Sr2RhH4 in I4/mmm by r²SCAN -> crystal density 4.34 g/cc, energy relative to competing phases -2 meV/atom, cohesion energy 3.26 eV per atom, N(E_F) 0.30 per eV per atom
YScAu2Sn2 in P-4m2 by r²SCAN+rVV10 -> crystal density 9.01 g/cc, energy relative to competing phases 12 meV/atom, cohesion energy 4.75 eV per atom